Simulation summary

At the rev-vdW-DF2//r2SCAN+rVV10 level, the reaction benzaldehyde → C7H5O* + H* (by C-H scission) on bare Mo(110) (1.12 nm² cell) (remark: not checked against measurements) shows a reaction energy (from the separated reactants to the adsorbed products, with the surface annealed) of -4.43 eV.
At the rev-vdW-DF2 level, the reaction CCCCC* → CCC* + C2* on Ru(0001) (remark: not checked against measurements) shows a reaction energy (each species adsorbed separately) of -0.16 eV.
At the HSE06-D3(BJ)//r2SCAN+rVV10 level, the reaction OH* + Hthd → thd* + H2O (Hthd = 2,2,6,6-tetramethyl-3,5-heptanedione (enol)) on OH-terminated amorphous SiO2 (4.1 OH nm⁻²) (1.45 nm² cell) (remark: not checked against measurements; one patch of a glass that a learned potential made; the slab has a lower form) shows a reaction energy (from the separated reactants to the adsorbed products) of -0.67 eV, a reaction energy (from the separated reactants to the separated products) of -0.32 eV and a desorption energy of the gaseous product of 0.35 eV.